Computed values

Calculations on Li₄O₆TeZn in C2/m, no. 12 with HSE06 yield a magnetic moment of 0.0 μB per atom.
Calculations on GeMgSm in P4/nmm, no. 129 with r2SCAN (remark: 4f moments left out) yield a magnetic moment of 0.3 μB per atom.
With r2SCAN, we obtain for ScZrCu2As3 in P63mc a magnetic moment of 0.0 μB per atom.
With r²SCAN+rVV10, we obtain for Pb3Te4 in R-3m a magnetic moment of 0.0 μB per atom.
With PBEsol, we obtain for MgIn₂Te₄ (magnesium indium telluride) in P4̄2m, no. 111 a magnetic moment of 0.0 μB per atom.
With r²SCANh, we obtain for Al₄As₃Sb in P4̄3m, no. 215 a magnetic moment of 0.0 μB per atom.
With r2SCAN, we obtain for BeTiN2 in P3m1 a magnetic moment of 0.0 μB per atom.
With r2SCAN, we obtain for Mn8Ru6Si4Bi5 in Cmmm a magnetic moment of 0.0 μB per atom.
With r2SCAN, we obtain for NaO₃SmSr in Imm2, no. 44 (remark: 4f moments left out) a magnetic moment of 0.0 μB per atom.
With r²SCAN+rVV10, we obtain for Cl₆IMg₂Rb₃ in I4/mmm, no. 139 a magnetic moment of 0.0 μB per atom.
With r2SCAN, we obtain for HfFe3Al2 in P-3m1 a magnetic moment of 0.0 μB per atom.
Calculations on molybdenite (molybdenum disulfide) in P6₃/mmc, no. 194 with rev-vdW-DF2 yield a magnetic moment of 0.0 μB per atom.
With r2SCAN, we obtain for Ag5Ta4O12 in F-43m a magnetic moment of 0.0 μB per atom.
With r2SCAN, we obtain for KAgV2F12 in R-3 a magnetic moment of 0.0 μB per atom.
Calculations on Ga₆LaPt in P4/mmm, no. 123 with r2SCAN yield a magnetic moment of 0.0 μB per atom.
Calculations on Al₂Sb₆Sr₅ in Pbam, no. 55 with r²SCAN+rVV10 yield a magnetic moment of 0.0 μB per atom.
Calculations on MoRbSe₃₂Sn₃₀ in P1, no. 1 with r²SCAN+rVV10 (remark: the magnetic order is undecided) yield a magnetic moment of 0.0 μB per atom.
Calculations on Co₆O₇ in C2/m, no. 12 with r²SCAN+U+rVV10 yield a magnetic moment of 0.0 μB per atom.
With r2SCAN, we obtain for Bi₂O₁₅Zr₆ in P1̄, no. 2 a magnetic moment of 0.0 μB per atom.
With r2SCAN, we obtain for SiTa₃ in Pnma, no. 62 a magnetic moment of 0.0 μB per atom.
With r²SCAN+rVV10, we obtain for TlO(OH) in Pnma a magnetic moment of 0.0 μB per atom.
Calculations on BiCe₈O₂₄Th₃ in P2/m, no. 10 with r2SCAN yield a magnetic moment of 0.0 μB per atom.
Calculations on Na3C2As in R-3m with r2SCAN yield a magnetic moment of 0.0 μB per atom.
With r²SCAN+rVV10, we obtain for AgRbSiTe₃ in C2/m, no. 12 a magnetic moment of 0.0 μB per atom.
With r²SCANh, we obtain for Al₂C₄Si₂Sr in P4/m, no. 83 a magnetic moment of 0.0 μB per atom.
With r²SCANh, we obtain for S₁₆SrZn₁₅ in Pc, no. 7 a magnetic moment of 0.0 μB per atom.
Calculations on La₂MgO₄ in Cmce, no. 64 with HSE06 yield a magnetic moment of 0.0 μB per atom.
Calculations on Hf₃NSi₃TaW in P6̄c2, no. 188 with r2SCAN yield a magnetic moment of 0.0 μB per atom.
With r2SCAN, we obtain for BaNi2AsP in I4mm a magnetic moment of 0.0 μB per atom.
Calculations on YBiAsI3 in P3 with r²SCAN+rVV10 yield a magnetic moment of 0.0 μB per atom.
With r²SCAN+rVV10, we obtain for AgRh₂Se₄ in Fd3̄m, no. 227 a magnetic moment of 0.0 μB per atom.
Calculations on Ta3MoS6 in P63/mcm with r²SCAN+rVV10 yield a magnetic moment of 0.0 μB per atom.